DFT results

Hf6CN5 (C2/m); linear response in r2SCAN; dimensionless e-ph coupling constant 0.59
Ti3SiC2 (P63/mmc); linear response in PBEsol; dimensionless e-ph coupling constant 0.29
Ti4NbCN4 (I4/mmm); linear response in r2SCAN; dimensionless e-ph coupling constant 0.86
rock-salt scandium monoselenide, spin-orbit: if heavy; linear response in r2SCAN; dimensionless e-ph coupling constant 1.50